hybrid DFT (HSE06) predicts that Y2ScTe2 (P4/mbm) has a density of states within about 0.2 eV of the Fermi level of 0.576 states/eV per atom.
hybrid DFT (HSE06) predicts that the (100) surface plane of La2Y2Ge2O (I4/mmm, No. 139) (4.5 Å thick) has a density of states within about 0.2 eV of the Fermi level of 0.637 states/eV per atom.
DFT (PBEsol) predicts that the (10-10) surface plane of Pt5Ni (P-62m, No. 189) (12.2 Å thick) has a density of states within about 0.2 eV of the Fermi level of 1.868 states/eV per atom, a spin polarisation near the Fermi level of -12.62 % and a largest spin moment on one atom of 0.672 μB.
N12 gives the (100) surface plane of Mg2LaPt2 (I4/mmm, No. 139) (10.2 Å thick) (remark: doubtful) a density of states within about 0.2 eV of the Fermi level of 0.408 states/eV per atom.
HSE12 gives the (11-20) surface plane of CaYPt4In2 (P-6m2, No. 187) (6.8 Å thick) (remark: doubtful) a density of states within about 0.2 eV of the Fermi level of 0.294 states/eV per atom.
DFT (PBEsol) gives the (001) surface plane of Cu2InSn (Pmmn, No. 59) (14.2 Å thick) a density of states within about 0.2 eV of the Fermi level of 0.380 states/eV per atom.
hybrid DFT (HSE06) predicts that the (11-20) surface plane of Ti2In2N (R-3m, No. 166) (6.2 Å thick) has a density of states within about 0.2 eV of the Fermi level of 0.374 states/eV per atom.
hybrid DFT (HSE06) predicts that the (100) surface plane of Ca3Ag2 (P4/mbm, No. 127) (8.0 Å thick) (remark: doubtful) has a density of states within about 0.2 eV of the Fermi level of 0.722 states/eV per atom.
HSEsol predicts that a 2D sheet of HfTaS3Se (Pm, No. 6) (1-layer slab) (remark: doubtful) has a density of states within about 0.2 eV of the Fermi level of 0.311 states/eV per atom.
DFT (r2SCAN) gives YFeIrSi2 (I-4m2, No. 119) a density of states within about 0.2 eV of the Fermi level of 0.407 states/eV per atom.
DFT (r2SCAN) predicts that the (11-20) surface plane of Zr2Ti2C3N (R-3m, No. 166) (7.9 Å thick) has a density of states within about 0.2 eV of the Fermi level of 0.270 states/eV per atom.
DFT (r2SCAN) gives the (001) surface plane of Rh2AsSb (P2_1/c, No. 14) (5.8 Å thick) a density of states within about 0.2 eV of the Fermi level of 0.686 states/eV per atom.
HISS predicts that Fe3CoPt4 (P4/mmm) has a density of states within about 0.2 eV of the Fermi level of 0.363 states/eV per atom, a spin polarisation near the Fermi level of -41.50 % and a largest spin moment on one atom of 3.475 μB.
WC gives MgTiAu4 (Cmmm, No. 65) a density of states within about 0.2 eV of the Fermi level of 0.388 states/eV per atom.
MS1 gives the (010) surface plane of BaSi2 (C2/m, No. 12) (4.2 Å thick) a density of states within about 0.2 eV of the Fermi level of 0.174 states/eV per atom.
N12 gives YPtAg2 (I4/mmm, No. 139) a density of states within about 0.2 eV of the Fermi level of 0.317 states/eV per atom and a mean Fermi velocity of 6.289 10⁵ m/s.